Calculated properties

[ωB97M-V/SMD//B3LYP-D4] aqueous cleavage of the Si-O bond of SiF-O at a corner of the cube Si8O12, whose other corners bear H (a cluster model of SiO2) by HF2⁻, explicit solvation by 3 further H2O, 1 mol dm⁻³ etchant, by an associative mechanism (remark: this method missed its lab check; in ωB97M-V/SMD it lies below a neighboring minimum, so is no barrier from that side): TS3 free energy referenced to the free reactants (H transfer, 25 °C) = 23.9 kJ/mol
[DFT (r2SCAN)] diamond-cubic germanium [Fd3̄m, #227], lithium–vacancy defect pair (Liᵢ–V_Ge), M_tot = 1 μ_B at q = -2, M_tot = 0 μ_B at q = -3 (remark: less sure for a partly filled level; depends on the cell's size; such values missed their lab check): relaxation energy in charge state -2, from the equilibrium geometry of charge state -3 = 0.03 eV, Huang–Rhys factor in charge state -2, starting from the geometry of charge state -3 = 1.9, accepting-mode phonon energy ħΩ for charge state -2, along the -2/-3 configuration coordinate = 14 meV, relaxation energy in charge state -3, from the equilibrium geometry of charge state -2 = 0.04 eV, Huang–Rhys factor in charge state -3, starting from the geometry of charge state -2 = 2.5, accepting-mode phonon energy ħΩ for charge state -3, along the -2/-3 configuration coordinate = 17 meV
[DD-RSH-CAM] ordered Mg₀.₇₅Cd₀.₂₅Te [P4̄3m, #215], cadmium-site nickel (Ni_Cd), alloy with ordered site occupancies (remark: this method missed its lab check on levels): PL FWHM (300 K, hole capture, initial charge -1) = 0.25 eV
[PBEsol ΔSCF on r2SCAN+rVV10 geometries] bare monoclinic HfO2(001), C atom (bonded to 3 H and Si; one of 3 alike) of intact adsorbed SiMe4, coverage 0.95 per nm² (remark: not checked against measurements; the surface is metastable, as it has a lower form): core-level C 1s binding-energy shift (relative to C bonded to 3 H and Si in gaseous SiMe4) = -0.12 eV
[DFT-PBEsol] (101) surface of α-cristobalite SiO₂ with 4.9 Q³ silanols/nm², band of the rock of CH3 bonded to C (mixed with the C-C stretch of CH3 bonded to C; the 3rd highest in wavenumber of 3 such; 2 modes per cell) at the reacting site after the step O-SiMe3* + AlMe2(OiPr) → O-AlMe(OiPr)* + SiMe4 (earlier: SiMe3(NMe2) binds at O-H and loses NMe2 as HNMe2), in-plane cell area of 1.6 nm² (remark: such values missed their lab check in r2SCAN+rVV10; the product may have lower forms): harmonic band position averaged over modes with intensities as weights = 892 cm-1
[hybrid DFT (HSE06)] adjacent Nb_W–F_S complex in free-standing monolayer 2H-WS₂: stable charge state at midgap Fermi level = 0.00 e, most positive stable charge state = 0.00 e, most negative thermodynamically stable charge = -1 e
[DFT (r2SCAN)] zinc-blende gallium(III) antimonide, hydrogen–vacancy defect pair (Hᵢ–V_Ga), charge -2, C3v symmetry, local vibrational mode: the 2nd highest of 2, a bend or wag of H across its bond to Sb, 2-fold degenerate (remark: less sure, as it changed much with one k-point): mode kinetic energy fraction on the defect H = 0.95
[DFT (r2SCAN)] Sb at the Σ3 (110) twist grain boundary in bcc Mo, one solute atom per 0.84 nm² (remark: this method missed its lab check): minimum segregation energy over all sites, relative to a substitutional site in bulk Mo (negative if bound) = -0.20 eV
[DFT (r2SCAN)] rutile stannic oxide, vacancy on the tin sublattice (V_Sn), M_tot = 1 μ_B at q = -3, M_tot = 0 μ_B at q = -4 (remark: an unsure charge correction; such values missed their lab check): relaxation energy in charge state -3, from the equilibrium geometry of charge state -4 = 0.37 eV, Huang–Rhys factor in charge state -3, starting from the geometry of charge state -4 = 7.5, accepting-mode phonon energy ħΩ for charge state -3, along the -3/-4 configuration coordinate = 22 meV, relaxation energy in charge state -4, from the equilibrium geometry of charge state -3 = 1.09 eV, Huang–Rhys factor in charge state -4, starting from the geometry of charge state -3 = 30, accepting-mode phonon energy ħΩ for charge state -4, along the -3/-4 configuration coordinate = 31 meV
[rev-vdW-DF2 on r2SCAN+rVV10 geometries] a-SiBCN containing 8 at.% H (Si₂₈B₂₄N₅₄C₈H₁₀ cell), reaction B-C + CH3OH → B-OCH3 + H-C of one molecule with one B-C bond, one 1.65 Å B-C bond singled out for a low TS, attacked B center bearing 2 N and 1 C, outgoing C attached to 3 B and 1 Si with its other bonds 103°, 113° and 117° from the one that breaks (remark: barely checked against measurements; the glass is a bond-switching model; this glass's gap and easiest reactions may be those of defects; probably about 0.2 eV too low, to judge by coupled cluster on molecules): E(TS) − E(free molecule) − E(empty glass) = 0.89 eV, ETS − E(lowest state of the molecule beside the bond) = 1.61 eV
[hybrid DFT (HSE06)] β-trisilicon tetranitride, silicon-site cadmium (Cd_Si), charge -1, spin 1/2, about Cs symmetry, nucleus: Si with 4 N at 1.72 to 1.73 Å, 1.73 Å from the atom with the most spin, the higher in isotropic coupling's size of 2 such (remark: the isotropic part lacks core polarization): smallest-magnitude principal value of the ²⁹Si hyperfine tensor = 29.2 MHz, middle principal silicon-29 HFC value by magnitude = 29.5 MHz, largest-magnitude principal value of the ²⁹Si hyperfine tensor = 29.9 MHz
[DD-PBE0 on HSE06 geometries] 4H-carborundum, silicon-site rhenium (Re_Si), 4H polytype, charge 0, spin 1/2, on the hexagonal site of Si, about Cs symmetry, nucleus: C with 3 Si at 1.86 to 1.87 Å and 1 Re at 2.01 Å, 2.01 Å from the atom with the most spin (remark: a mean over unlike nuclei or directions): ¹³C Fermi contact term a = -10.8 MHz, b(¹³C) (where A∥ = a + 2b) = 2.90 MHz, Voronoi spin population of the atom = 0.035 electrons
[r2SCAN on r2SCAN+rVV10 geometries] bare CoSi2(111), ending in a Si-Co-Si trilayer, N atom (bonded to H and 2 C, and to Si of the surface) of intact adsorbed HNEtMe, coverage 0.91 per nm²: ground-state Bader charge of N = -1.34 e, N Bader charge (core-hole state, incl. hole charge) = -1.29 e, number of electrons gained by the adsorbate on core-hole formation from Bader analysis, which overestimates the charge transfer = 0.33
[ωB97M-V/C-PCM//B3LYP-D4] reaction SiH(OH)₂-SiH₃ + NH₂O⁻ (Si-Si cleavage, aqueous, Si cluster model), explicit solvation by 3 further H2O, 1 mol dm⁻³ etchant, by an associative mechanism (remark: this method missed its lab check; the change with temperature is unreliable): log10 of the per-bond transition state theory rate in s⁻¹ at 80 °C in 1 M etchant = 7.2
[PBEsol on HSE06 geometries] theta-aluminium oxide, vacancy–hafnium defect pair (V_Al–Hf_Al), charge -1, spin 1/2, on the Al site with 4 O at a mean 1.77 Å and the Al site with 6 O at a mean 1.93 Å, about Cs symmetry, nucleus: Hf with 6 O at 1.98 to 2.17 Å, part of the defect, 6.58 Å from the atom with the most spin: Voronoi spin population of the atom = 0.000 electrons
[HSE06 on r2SCAN geometries] amorphous indium zinc oxide with an atomic In:Zn ratio of 1:2, Zn atom (bonded to 4 O; 3.92 Å from the defect) at interstitial H (charge +1; as a hydroxyl; nearest metals Zn at 2.4 Å, Zn at 2.5 Å, Zn at 2.6 Å, In at 2.7 Å and Zn at 3.0 Å) (remark: such values missed their lab check; a learned potential made the glass): ⁶⁷Zn quadrupolar coupling constant C_Q = -18.4 MHz